Q: What does GGA-PBEsol give for Co2Ni3Cu3 (P4mm, no. 99)?
A: The electron spin polarization in an energy window around EF is -65.19 % and the maximum site-projected spin moment is 1.590 μB.

Q: What does LDA give for SnSi2C3 (I-4m2)?
A: The computed minimum direct band gap is 1.900 eV.